Calculated properties

first transition state in the aqueous oxidation of the Si-Si bond of Si(OH)3-Si(GeH3)3 (a cluster model of SiGe) by HO2⁻, 3 further explicit waters, etchant at 1 mol/L, multistep oxidation; at this point: Si-O forms | B3LYP-D4/C-PCM | Si-Si distance (bond to the leaving group) 2.329 Å | magnitude of the imaginary frequency 125 cm-1 | Si-O distance (forming bond) 2.364 Å | angle between the forming bond and the bond to the leaving group 75 degrees
intermediate in the aqueous cleavage of the Si-Si bond of Si(OH)3-SiH2PH2 (a cluster model of phosphorus-doped silicon) by F⁻, 3 further explicit waters, etchant at 1 mol/L, associative path; at this point: adduct | B3LYP-D4/C-PCM | Si-Si distance (bond to the leaving group) 2.355 Å | Si-F distance (new bond) 1.785 Å | angle between the new bond and the bond to the leaving group 88 degrees
intermediate in the aqueous cleavage of the Si-Si bond of SiH-Si at a corner of a ten-atom cage cut from silicon and capped with H, as on a (111) face (a cluster model of silicon) by F⁻ with NH4⁺, 3 further explicit waters, etchant at 1 mol/L, its parts already together, direct path with no adduct; at this point: with the bond broken and a new group on the center | B3LYP-D4/C-PCM | Si-Si distance (bond to the leaving group) 3.637 Å | Si-F distance (new bond) 1.672 Å | angle between the new bond and the bond to the leaving group 170 degrees
third transition state in the aqueous cleavage of the Si-Si bond of Si(SiH3)3-SiH3 (a cluster model of silicon) by water (helped by NH3), 3 further explicit waters, etchant at 1 mol/L, associative path; at this point: H transfer | B3LYP-D4/C-PCM | Si-Si distance (bond to the leaving group) 4.083 Å | magnitude of the imaginary frequency 515 cm-1
first transition state in the aqueous oxidation of the Si-Si bond of SiF2-Si on an edge of a ten-atom cage cut from silicon and capped with H, as on a (100) face (a cluster model of silicon) by H2O2 with F⁻, 3 further explicit waters, etchant at 1 mol/L, its parts already together, multistep oxidation; at this point: Si-F forms | B3LYP-D4/C-PCM | Si-Si distance (bond to the leaving group) 2.343 Å | magnitude of the imaginary frequency 103 cm-1 | Si-F distance (forming bond) 2.398 Å | angle between the forming bond and the bond to the leaving group 82 degrees
second intermediate in the aqueous oxidation of the Si-Si bond of Si(OH)3-SiH2CH3 (a cluster model of carbon-doped silicon) by peracetic acid, 3 further explicit waters, etchant at 1 mol/L, multistep oxidation; at this point: adduct | B3LYP-D4/C-PCM | Si-Si distance (bond to the leaving group) 2.362 Å
the second transition state in the aqueous oxidation of the Si-Si bond of Si(SiH3)3-SiH3 (a cluster model of silicon) by ClO⁻, 3 further explicit waters, etchant at 1 mol/L, multistep oxidation; at this point: Si-O forms, Si-Si breaks and O-Cl breaks | B3LYP-D4/C-PCM | Si-Si distance (bond to the leaving group) 2.433 Å | magnitude of the imaginary frequency 238 cm-1 | Si-O distance (forming bond) 2.656 Å | angle between the forming bond and the bond to the leaving group 42 degrees
transition state 2 for oxidative attack of aqueous ClO⁻ on the Si-Si bond of the Si model cluster SiH(OH)2-SiH3, 3 further explicit waters, etchant at 1 mol/L, multistep oxidation; at this point: Si-O forms, Si-Si breaks and O-Cl breaks | B3LYP-D4/C-PCM | Si-Si distance (bond to the leaving group) 2.437 Å | magnitude of the imaginary frequency 326 cm-1
second transition state in the aqueous cleavage of the Si-Si bond of Si(OH)3-SiH2PH2 (a cluster model of phosphorus-doped silicon) by water, 3 further explicit waters, in pure water, associative path; at this point: Si-Si breaks and H transfer | B3LYP-D4/C-PCM | Si-Si distance (bond to the leaving group) 3.087 Å | magnitude of the imaginary frequency 124 cm-1
INT1 on the aqueous pathway for HF2⁻ scission of the Si–Si bond of the silicon model cluster Si(OH)3–SiF3, 3 further explicit waters, etchant at 1 mol/L, associative path; at this point: adduct | B3LYP-D4/C-PCM | Si-Si distance (bond to the leaving group) 2.414 Å | Si-F distance (new bond) 1.748 Å | angle between the new bond and the bond to the leaving group 179 degrees
second intermediate in the aqueous cleavage of the Si-Si bond of SiH2-Si on an edge of a ten-atom cage cut from silicon and capped with H, as on a (100) face (a cluster model of silicon) by NH2O⁻, 3 further explicit waters, etchant at 1 mol/L, associative path; at this point: with the bond broken and a new group on the center | B3LYP-D4/C-PCM | Si-Si distance (bond to the leaving group) 2.905 Å | Si-O distance (new bond) 1.755 Å | angle between the new bond and the bond to the leaving group 178 degrees
INT1 on the aqueous pathway for OH⁻ scission of the Si–Si bond of the silicon model cluster Si(OH)3–SiH2F, 3 further explicit waters, etchant at 1 mol/L, associative path; at this point: adduct | B3LYP-D4/C-PCM | Si-Si distance (bond to the leaving group) 2.344 Å